MgBe₃SeTe₃ [#160] (-2.4% uniaxial strain along [0001]) was studied in RS-DDH, where its computed energy band gap equals 2.56 eV.
Within r²SCAN, ZnAu₂Hf [#123] is found to have a ρ_0 × λ (∥ c) of 14.64 10⁻¹⁶ Ω m².
InLi₂RbBr₅Cl [#1] (at 2 GPa) was studied in r²SCAN (remark: without LO-TO splitting), where its highest-frequency Γ mode without LO–TO splitting equals 310 cm⁻¹.
Al₃Rh [#63] was studied in GGA-PBEsol, where its Debye temperature derived from elastic moduli equals 468.4 K.